Compound; Space group; Method; Result
YbAlB4; Cmmm; r²SCAN; maximum ρλ over the transport axes 35.3 ×10⁻¹⁶ Ω m²
Y4CAsS2; I4/mmm; r²SCAN; DOS at the Fermi level 0.20 per eV per atom
Fe2VS3; P2_1/m; r2SCAN+rVV10; "average net Bader charge per Fe atom 0.75 e; average net Bader charge per V atom 1.33 e; average net Bader charge per S atom -0.94 e"
TlBiCl4; C2/c; r2SCAN+rVV10; "Tl 6s PDOS per atom integrated over occupied states 2.0; occupied Tl 6s band center relative to the valence band maximum -3.00 eV; Tl 6p PDOS per atom integrated over occupied states 0.7; Bi 6s PDOS per atom integrated over occupied states 2.0; occupied Bi 6s band center relative to the valence band maximum -9.01 eV; Bi 6p PDOS per atom integrated over occupied states 1.8"
NiCo3Te8; R-3m; r2SCAN+rVV10; "unscreened Drude ħω_p 3.70 eV; lowest of the three principal unscreened plasma energies 2.10 eV; position of the lowest plasmon resonance 18.47 eV; absorptance averaged over the solar spectrum in the opaque limit 49 %; daylight transmission at 10 nm thickness 30 %; energy width ΔE of the hyperbolic window 0.00 eV"
In3WO7; P1; r2SCAN+U; magnitude of the W spin magnetic moment with spin-orbit coupling 0.37 μ_B
LaIrAuGe2; P4/nmm; r²SCAN; atomic volume 19.9 Å³ per atom
CsLi2Br3; Immm; r²SCAN; r2SCAN band gap before spin-orbit correction 5.18 eV
CsInNpCl6; P312; r2SCAN+U; atomic volume 40.2 Å³ per atom
TiIr3B4; P6_3/m; r²SCAN; maximum ρλ over the transport axes 26.4 ×10⁻¹⁶ Ω m²
Sc2HfZn2; Cmcm; r²SCAN; maximum ρλ over the transport axes 40.2 ×10⁻¹⁶ Ω m²
K3TaPo3Se; R3m; r2SCAN+rVV10; "absolute value of the nuclear quadrupole coupling constant of tantalum 308 MHz; highest zero-field quadrupole resonance frequency of the Ta nuclei 65.9 MHz; Vzz(Po) 12.7 ×10²¹ V/m²; ηQ(Po) 0.83; Vzz(Se) -2.39 ×10²¹ V/m²; ηQ(Se) 0.00"
BaSrZn2Ge2; P-3m1; r²SCAN; "λ at the reflectance dip 440 nm; dip reflectance 34 %"
CrMnZn; Imm2; r²SCAN; atomic volume 14.2 Å³ per atom
TlSr3NiO6; C2/c; HSE; magnitude of the largest Ni magnetic moment within atomic spheres 0.91 μ_B
Sr4SiP4; P4_2/nmc; r2SCAN+rVV10; "elastic stiffness constant C11 94.1 GPa; elastic stiffness constant C12 40.9 GPa; elastic stiffness constant C13 28.5 GPa; elastic stiffness constant C33 96.0 GPa; elastic stiffness constant C44 29.4 GPa; elastic stiffness constant C66 46.3 GPa"
Pd2Zn3; R-3m; r²SCAN; "ε″ (interband, 3 eV) 7.0; ε″ (interband, 5 eV) 7.3"
Mg2NbRh4In; P4/mmm; r²SCAN; theoretical E_gap 0.00 eV
Ce2H2TeSe; P-3m1; r²SCAN; "distance to the convex hull 10 meV atom⁻¹; E_coh per atom 4.42 eV/atom; crystallographic density Dx 6.56 g/cm^3"
Au2Bi3; C2/c; r2SCAN+rVV10; theoretical E_gap 0.00 eV
C14H12ClN5; P-1; r2SCAN+rVV10; atomic volume 10.0 Å³ per atom
TaRh3Zn2; Cmmm; r²SCAN; "ε″ (interband, 3 eV) 21; ε″ (interband, 5 eV) 12"
Ba2ZnS3; Pnma; r2SCAN+rVV10; me* 0.58 m_0
Zr4PdAl; I422; r²SCAN; "unscreened Drude ħω_p 2.46 eV; lowest of the three principal unscreened plasma energies 2.03 eV; position of the lowest plasmon resonance 16.00 eV; Q_LSP (−ε′/ε″) at 633 nm 0.33; absorptance averaged over the solar spectrum in the opaque limit 36 %; daylight transmission at 10 nm thickness 25 %"
La2PtCu4Ge3; P-4m2; r²SCAN; density of states at the Fermi level with spin-orbit coupling 0.41 per eV per atom
Cs2SiH6; P-3m1; HSE; theoretical E_gap 3.26 eV
V6RuIr; Amm2; r²SCAN; "rigidity modulus 107 GPa; Young's modulus of elasticity 280 GPa; transverse contraction ratio 0.31; crystallographic density Dx 9.40 g/cm^3; bulk modulus 247 GPa; elastic anisotropy (universal index) 0.37"
TiTaN; P3m1; r²SCAN; "Ti 3d PDOS per atom integrated over occupied states 2.7; occupied Ti 3d band center relative to the Fermi level -2.48 eV; Ta 5d PDOS per atom integrated over occupied states 3.7; occupied Ta 5d band center relative to the Fermi level -2.91 eV; N 2p PDOS per atom integrated over occupied states 4.1; occupied N 2p band center relative to the Fermi level -6.19 eV"
Ni2NbSn; Fm-3m; r²SCAN; "reflectivity at 450 nm 51 %; reflectivity at 550 nm 46 %; reflectivity at 633 nm 44 %; reflectivity at 650 nm 42 %"
Rb3K2InCl6; C2/m; HSE; "theoretical direct band gap 4.37 eV; theoretical energy gap including spin-orbit interaction 4.23 eV"
PrNi2Sn2; I4/mmm; r²SCAN; "Pr 5d PDOS per atom integrated over occupied states 2.2; occupied Pr 5d band center relative to the Fermi level -2.11 eV; Ni 3d PDOS per atom integrated over occupied states 9.0; occupied Ni 3d band center relative to the Fermi level -1.65 eV; Sn 5s PDOS per atom integrated over occupied states 1.4; occupied Sn 5s band center relative to the Fermi level -7.88 eV"
Sr3Pt2Sn2; Pbcm; r²SCAN; DOS at the Fermi level 0.36 per eV per atom